| crystal | system | method | remark | base-10 logarithm of the equilibrium fractional coverage of the intact adsorbate at 250 °C, without reactions |
|---|---|---|---|---|
| clean TiN(100) surface | pentakis(dimethylamido)tantalum adsorbed, 1.16 nm² cell, gas at 10 Pa | transition-state theory on rev-vdW-DF2//r2SCAN+rVV10 | not checked against measurements; crowded by its periodic images | -6.8 |
| bare W(110) surface | tetrakis(dimethylamido)zirconium adsorbed on a full inhibitor layer of acetylacetone (enol) (bound by Hacac → C5H7O2* + ½ H2; 2.7 per nm²), less one molecule per cell,, 1.48 nm² cell, gas at 10 Pa | transition-state theory on optB88-vdW//r2SCAN+rVV10 | not checked against measurements; with estimated vibrations | -11.3 |
| amorphous SiO2 with 4.1 OH per nm² | AlCl3 adsorbed on a full inhibitor layer of (dimethylamino)trimethylsilane (bound by SiMe3(NMe2) + H* → SiC3H9* + C2H7N; 2.8 per nm²), less one molecule per cell,, 1.45 nm² cell, gas at 10 Pa | transition-state theory on ωB97M-V//r2SCAN+rVV10 | not checked against measurements; one patch of a glass that a learned potential made; the slab has a lower form; with estimated vibrations | -0.1 |
| bare Ru(0001) | HfCl4 adsorbed on a full inhibitor layer of methanethiol (bound by MeSH → CH3S* + ½ H2; 6.3 per nm²), 1.57 nm² cell, gas at 10 Pa | transition-state theory on optB88-vdW//r2SCAN+rVV10 | not checked against measurements; the inhibitors move aside, over an unknown barrier; with estimated vibrations | -5.6 |
| amorphous Al₂O₃ surface with an OH density of 7.2 nm⁻² | bis(ethylcyclopentadienyl)ruthenium adsorbed on a full inhibitor layer of acetylacetone (enol) (bound by Hacac + OH* → C5H7O2* + H2O; 3.6 per nm²), 1.11 nm² cell, gas at 10 Pa | transition-state theory on ωB97M-V//r2SCAN+rVV10 | not checked against measurements; crowded by its periodic images; one patch of a glass that a learned potential made; the slab has a lower form; with estimated vibrations | -7.2 |
| bare Mo(110) surface | bis(acetylacetonato)dioxomolybdenum adsorbed on a full inhibitor layer of acetylacetone (enol) (bound by Hacac → C5H7O2* + ½ H2; 3.3 per nm²), 1.54 nm² cell, gas at 10 Pa | transition-state theory on rev-vdW-DF2//r2SCAN+rVV10 | not checked against measurements; with estimated vibrations | -8.1 |
| bare Cu(111) | H2 adsorbed on a full inhibitor layer of pivalic acid (bound by tBuCOOH → C5H9O2* + ½ H2; 3.4 per nm²), 1.48 nm² cell, gas at 10 Pa | transition-state theory on r2SCAN+rVV10 | this method missed its lab check on layers' densities and losses | -7.8 |
| amorphous Si3N4 with 4.3 NH2 and 4.3 NH per nm² | pivalic acid adsorbed, 1.16 nm² cell, gas at 10 Pa | transition-state theory on rev-vdW-DF2//r2SCAN+rVV10 | not checked against measurements; one patch of a glass that a learned potential made; the slab has a lower form | -4.6 |
| bare C54 TiSi₂(001) surface | ethanol adsorbed, 1.57 nm² cell, gas at 10 Pa | transition-state theory on optB88-vdW//r2SCAN+rVV10 | not checked against measurements; the slab has a lower form | -1.2 |
| Cu native-oxide surrogate, Cu₂O(100) with 5.6 bridging OH per square nanometer | HfCl4 adsorbed on a full inhibitor layer of acetylacetone (enol) (bound by Hacac + OH* → C5H7O2* + H2O; 2.8 per nm²), 1.43 nm² cell, gas at 10 Pa | transition-state theory on r2SCAN+rVV10 | not checked against measurements; with estimated vibrations | -10.3 |
| amorphous WO₃ surface bearing 4.1 OH groups per square nanometer, a model of the native oxide on W metal | methoxo(methyl)bis(methylcyclopentadienyl)hafnium adsorbed, 1.46 nm² cell, gas at 10 Pa | transition-state theory on HSE06-D3(BJ)//r2SCAN+rVV10 | not checked against measurements; one patch of a glass that a learned potential made | -4.3 |
| OH-terminated wurtzite ZnO(0001) with a bridging hydroxyl density of 5.6 nm⁻² | MoO2Cl2 adsorbed, 1.08 nm² cell, gas at 10 Pa | transition-state theory on HSE06-D3(BJ)//r2SCAN+rVV10 | not checked against measurements; includes a rearrangement of the surface; the polar slab has an unscreened field | 0.0 |
| amorphous HfO₂ surface with an OH density of 6.7 nm⁻² | HfCl4 adsorbed on a full inhibitor layer of aniline (bound by aniline + OH* → C6H6N* + H2O; 4.2 per nm²), less one molecule per cell,, 1.19 nm² cell, gas at 10 Pa | transition-state theory on HSE06-D3(BJ)//r2SCAN+rVV10 | not checked against measurements; it binds more strongly between the inhibitors; one patch of a glass that a learned potential made; rates may be too high at low temperature; with estimated vibrations | -6.1 |
| amorphous TiO2 with 4.1 OH per nm² | 3-hexyne adsorbed, 1.46 nm² cell, gas at 10 Pa | transition-state theory on ωB97M-V//r2SCAN+rVV10 | not checked against measurements; one patch of a glass that a learned potential made | -4.3 |
| SiC (4H polytype, (0001) surface, one OH bound to each top Si) | butanethiol adsorbed, 0.98 nm² cell, gas at 10 Pa | transition-state theory on ωB97M-V//r2SCAN+rVV10 | not checked against measurements; on the hexagonally stacked one of this polytype's two terraces | -8.4 |
| hydroxylated m-ZrO₂(-111) with 4.5 × 10¹⁴ bridging OH/cm² | tetrakis(dimethylamido)zirconium adsorbed on a full inhibitor layer of bis(dimethylamino)dimethylsilane (bound by SiMe2(NMe2)2 + H* → SiC4H12N* + C2H7N; 2.3 per nm²), 1.33 nm² cell, gas at 10 Pa | transition-state theory on optB88-vdW//r2SCAN+rVV10 | not checked against measurements; the reference layer relaxed to a lower form; with estimated vibrations | -8.1 |